DFT results

Cu2InAlS4 (space group I-42m) by HSE06 → theoretical lowest direct bandgap 1.76 eV, theoretical E$_g$^SOC 1.75 eV
Cs2SiP2 (space group Ibam) by HSE06 → theoretical lowest direct bandgap 2.46 eV, theoretical E$_g$^SOC 2.03 eV, density 3.52 g/cc, formation energy ΔE$_{cp}$ relative to the most competing phases -135 meV/atom